First-principles data

hydroxylated α-cristobalite SiO2(101) (single silanols, 4.9 OH/nm²), C atom (in C12H31AlN3; bonded to 2 H, N and C; C-N 1.51 Å, C-C 1.51 Å; one of 2 alike) of reacted Al(NEt2)3 (turned into C12H31AlN3 (with H from the slab, on O)), adsorbed at an areal density of 0.61/nm² by r2SCAN+rVV10 (remark: other products may be lower) → bond length d(C-H) 1.09 Å, height above the topmost non-hydrogen atom of the adsorbate-free surface 1.4 Å
bare Ru(0001), C atom (bonded to 2 H and 2 C) of intact adsorbed EtCOOH, coverage 0.99 per nm² by r2SCAN+rVV10 → bond length d(C-H) 1.09 Å, d_min(C–C) 1.49 Å, largest bonded C–C distance 1.52 Å, height above the topmost non-hydrogen atom of the adsorbate-free surface 4.5 Å